{"formula": "amorphous InGaZnO₄ quenched at 270 K/ps", "case": "Ga atom (bonded to 5 O; 3.14 Å from the defect) at interstitial H (charge +1; as a hydroxyl; nearest metals Ga at 2.4 Å, Zn at 2.6 Å, Ga at 2.6 Å, In at 2.7 Å and In at 2.7 Å)", "xc": "LAK on r2SCAN geometries", "remark": "such values missed their lab check; a learned potential made the glass", "C_Q (e²qQ/h) of ⁷¹Ga [MHz]": 16.6}